Q: What does RPA+rSE@PBEsol//r²SCAN+rVV10 give for HF on amorphous SiO2 with 4.1 Si-CH3 groups/nm² (coverage 0.69 per nm², intact) (remark: not checked against measurements; one small patch, and a learned potential made the glass)?
A: The ΔE_ads (negative means binding) is -0.42 eV.

Task: estimate the RPBE-D3//r²SCAN+rVV10 result for adsorbed BCl3 on Si(110):H with every surface Si site bearing one H (coverage 0.80 per nm², intact) (remark: not checked against measurements).
Answer: ΔE_ads (negative means binding) -0.27 eV

Task: estimate the r²SCAN+rVV10 result for SiMe3(NMe2) adsorbed on amorphous HfO2 with 6.7 F per nm² (coverage 0.84 per nm², intact) (remark: not checked against measurements; one small patch, and a learned potential made the glass; the surface is metastable, as it has a lower form).
Answer: ΔE_ads (negative means binding) -1.56 eV

Q: What does rev-vdW-DF2//r²SCAN+rVV10 give for Hf(OtBu)4 adsorbed on hydroxylated α-Al2O3(0001), with 15.3 bridging OH per nm² (coverage 0.73 per nm², intact) (remark: not checked against measurements)?
A: The ΔE_ads (negative means binding) is -0.94 eV.